First-principles data

- YSc2GaN (P4/mmm, tetragonal), neutral antisite Y on the Sc sublattice, simulation box of 30 atoms: HSE density of states within about 0.4 eV of the Fermi level 0.380 states/eV per atom
- La4Zn4AlIn3 (Pm, monoclinic): r²SCAN density of states within about 0.4 eV of the Fermi level 0.564 states/eV per atom, shear modulus (Hill average) 38.20 GPa, Young's modulus (Hill average) 93.12 GPa, energy of mixing from LaZnAl and LaZnIn in the C2/m structure 4.297 meV/atom, Poisson's ratio (Hill average) 0.219, longitudinal speed of sound in a polycrystal 4.005 km/s
- Y6In2CO (Fm-3m, cubic), neutral Y monovacancy, simulation box of 30 atoms: r²SCAN density of states within about 0.4 eV of the Fermi level 0.354 states/eV per atom
- CsCl-type cobalt monosilicide, Ti dopant on a Co site, x_Ti = 6.25%: r²SCAN (remark: doubtful) density of states within about 0.4 eV of the Fermi level 0.314 states/eV per atom, spin polarisation near the Fermi level -7.64 %, net spin moment of the cell 11.05 μB, largest spin moment on one atom 0.951 μB
- La6PtSe5 (C2/m): r²SCAN density of states within about 0.4 eV of the Fermi level 0.607 states/eV per atom
- CaMg3Al8 (P3m1), Ga substituting for Al (site 4 of 4), 1 in 24: BEEF-vdW density of states within about 0.4 eV of the Fermi level 0.433 states/eV per atom
- Nb3S4 (P63/m, hexagonal), La dopant on a Nb site, x_La = 8.33%: HSE density of states within about 0.4 eV of the Fermi level 0.198 states/eV per atom
- rock salt cadmium(II) oxide, Ge dopant on a Cd site, substituted fraction x = 1/16: r2SCAN+rVV10 density of states within about 0.4 eV of the Fermi level 0.061 states/eV per atom
- MgPd5Ga2 (I4/mmm, tetragonal), neutral Pd monovacancy (next to 4 Ga, 2 Mg and 6 Pd), simulation box of 32 atoms: GGA-PBEsol density of states within about 0.4 eV of the Fermi level 0.287 states/eV per atom
- V2CoNiSi2 (P-4m2, tetragonal): GGA-PBEsol density of states within about 0.4 eV of the Fermi level 1.123 states/eV per atom
- AuTlSb (Pna21): vdW-DF2 density of states within about 0.4 eV of the Fermi level 0.386 states/eV per atom
- La10Sn4O3 (I4/mmm, tetragonal): GGA-PBEsol density of states within about 0.4 eV of the Fermi level 0.867 states/eV per atom
- BaPd6Si4 (P-6m2, hexagonal), neutral Pd monovacancy (11-fold site), simulation box of 33 atoms: GGA-PBEsol density of states within about 0.4 eV of the Fermi level 0.425 states/eV per atom
- NbCo4Cu (F-43m, cubic), neutral Cu monovacancy, simulation box of 24 atoms: HSE density of states within about 0.4 eV of the Fermi level 0.355 states/eV per atom, spin polarisation near the Fermi level -10.34 %, largest spin moment on one atom 1.995 μB
- Au2CuZn4 (R-3m, rhombohedral): OFR2 (remark: doubtful) density of states within about 0.4 eV of the Fermi level 0.256 states/eV per atom
- CsCl-type RuSi (Pm-3m), Pt substituting for Ru, 1 in 16: WC (remark: doubtful) density of states within about 0.4 eV of the Fermi level 0.347 states/eV per atom
- hexagonal-diamond germanium (P63/mmc, hexagonal): GFN1-xTB (tight binding) density of states within about 0.4 eV of the Fermi level 0.092 states/eV per atom
- VCo5Zn2 (I4/mmm, tetragonal): r²SCAN density of states within about 0.4 eV of the Fermi level 0.972 states/eV per atom
- Cd5HgO6 (C2/m, monoclinic), Au dopant on a Cd site (site 2 of 3), substituted fraction x = 1/15: r²SCAN density of states within about 0.4 eV of the Fermi level 0.082 states/eV per atom
- TaNbRu4Co2 (P4/mmm, tetragonal), neutral antisite Co on the Ru sublattice, simulation box of 32 atoms: r²SCAN density of states within about 0.4 eV of the Fermi level 1.014 states/eV per atom
- Ba5Ga5Sn (P-6m2, hexagonal): HSE density of states within about 0.4 eV of the Fermi level 0.318 states/eV per atom
- Mg4La2AuAg (Amm2), Sn substituting for Mg (next to 2 Ag, 1 Au, 5 La and 4 Mg), 1 in 16: r2SCAN+SOC density of states within about 0.4 eV of the Fermi level 0.598 states/eV per atom
- IrAl3 (P63/mmc, hexagonal), Hf dopant on an Ir site, x_Hf = 5.56%: HSE density of states within about 0.4 eV of the Fermi level 0.127 states/eV per atom
- Co3Ni5 (Cmmm, orthorhombic): r²SCAN density of states within about 0.4 eV of the Fermi level 0.908 states/eV per atom, spin polarisation near the Fermi level -70.14 %, largest spin moment on one atom 2.013 μB
- NbPd3Zn2 (P4/mmm, tetragonal), Mo dopant on a Nb site, substituted fraction x = 1/4: HSE density of states within about 0.4 eV of the Fermi level 0.335 states/eV per atom
- Ca6Pd5 (C2/m, monoclinic), Cu dopant on a Pd site (site 1 of 3), substituted fraction x = 1/15: HSE density of states within about 0.4 eV of the Fermi level 0.338 states/eV per atom
- CrTi2MoN4 (P3m1): AM05 density of states within about 0.4 eV of the Fermi level 0.591 states/eV per atom
- LaN2 (I4/mmm), C substituting for N, 4.17% C: HSE03 (remark: doubtful: the cell isn't fully relaxed) density of states within about 0.4 eV of the Fermi level 0.390 states/eV per atom
- ScPd4ZnInGa (Immm, orthorhombic): DFT-LDA density of states within about 0.4 eV of the Fermi level 0.387 states/eV per atom
- Pt2Al3 (P-3m1, trigonal), vanadium dopant on a Pt site, substituted fraction x = 1/18: r²SCAN density of states within about 0.4 eV of the Fermi level 0.216 states/eV per atom, spin polarisation near the Fermi level 7.21 %, net spin moment of the cell 3.82 μB, largest spin moment on one atom 2.645 μB
- Cr2Co3Ni3 (Fmmm, orthorhombic): GGA-PBEsol (remark: doubtful) density of states within about 0.4 eV of the Fermi level 1.205 states/eV per atom, spin polarisation near the Fermi level 61.56 %, shear modulus (Hill average) 138.9 GPa, Young's modulus (Hill average) 347.0 GPa, largest spin moment on one atom 1.720 μB, energy of mixing from CrNi3 and CrCo3 in the Pm-3m structure 17.79 meV/atom
- InSnSb (P63mc): HSE density of states within about 0.4 eV of the Fermi level 0.353 states/eV per atom